[HSE06] triclinic NiPdF5 [P-1]: calculated minimum direct band gap = 2.89 eV
[r²SCAN+rVV10] monoclinic Cs2Bi2US6 [C2/m]: calculated E_g = 1.05 eV